[HSE06] β-Ga2O3(010) capped with amorphous SiO2, O atom (bonded to 2 Si at 1.59 to 1.61 Å with an angle of 156°; 1.6 Å into the amorphous SiO2 from the interface) in a stack (remark: one small model of the interface): IAO atomic charge of oxygen in the electronic ground state = -0.91 e
[HSE06] HfO2/SiO2 (La-doped) on Si(001), O atom (bonded to 3 Hf at 2.09 to 2.16 Å; 5.3 Å into the amorphous HfO2 from the SiO2/HfO2 interface nearest the channel's lower face) in a stack (remark: one small model of the interface): IAO atomic charge of oxygen in the electronic ground state = -0.80 e
[HSE06] bilayer of a-ZrO2 on top of a-Al2O3, O atom (bonded to 3 Al at 1.76 to 1.83 Å; 2.4 Å from the defect's centre; 3.8 Å into the amorphous Al2O3 from the interface) at an O vacancy (charge +2; 3.1 Å into the amorphous Al2O3 from the interface) in a stack (remark: one small model of the interface; includes a wider rearrangement of the stack; atoms move off their sites; the defect has rebonded away from its first site): IAO atomic charge of oxygen in the electronic ground state = -0.89 e
[HSE06] (001)Si/SiO2 structure (model no. 2), O atom (bonded to 2 Si at 1.63 to 1.65 Å with an angle of 143°; 4.8 Å from the defect's centre; 0.6 Å into the amorphous SiO2 from the interface) at a regular Si-Si bond with added S (charge 0; 1.6 Å into the Si from the interface) in a stack (remark: one small model of the interface; the passivant doesn't stay bonded at the defect; the named bond stays whole, and another breaks): IAO atomic charge of oxygen in the electronic ground state = -0.90 e
[HSE06] bilayer of a-HfO2 on top of a-Al2O3, O atom (bonded to 3 Al at 1.84 to 1.92 Å and 1 Hf at 2.53 Å; 1.3 Å into the amorphous Al2O3 from the interface) in a stack (remark: one small model of the interface): IAO atomic charge of oxygen in the electronic ground state = -0.88 e
[HSE06] bilayer of a-Hf0.5Zr0.5O2 on top of a-SiO2, O atom (bonded to 1 Si at 1.67 Å and 2 Zr at 2.18 Å; 0.6 Å into the amorphous Hf0.5Zr0.5O2 from the interface) in a stack (remark: one small model of the interface): IAO atomic charge of oxygen in the electronic ground state = -0.87 e
[HSE06] Si4O5N2 layer on the (001) surface of silicon, O atom (bonded to 1 B at 1.37 Å and 1 Si at 1.68 Å with an angle of 150°; bonded to the added B; 0.7 Å into the amorphous Si4O5N2 from the interface) at a Si dangling bond (backed by two N and one O) with B in place of the Si (charge 0; 1.6 Å into the amorphous Si4O5N2 from the interface) in a stack (remark: one small model of the interface): IAO atomic charge of oxygen in the electronic ground state = -0.64 e
[HSE06] bilayer of a-Al2O3 on top of a-In3GaZn2O8, O atom (bonded to 1 Ga at 1.88 Å, 2 Zn at 1.95 to 2.05 Å and 1 In at 2.31 Å; 5.3 Å from the defect's centre; 6.9 Å into the amorphous In3GaZn2O8 from the interface) at an O vacancy with added 2 F (charge 0; 6.6 Å into the amorphous In3GaZn2O8 from the interface) in a stack (remark: one small model of the interface; includes a wider rearrangement of the stack): IAO atomic charge of oxygen in the electronic ground state = -1.02 e